Crystal, Symmetry, Theory, Remark, "Energy of mixing ΔE_mix (reference states: ZrIr2Co and ScIr2Co, both in space group P4/mmm) [meV per atom]"
Zr2ScIr6Co3, C2/m, r2SCAN+rVV10, doubtful: the cell and its end members may not have kept one structure, -18.47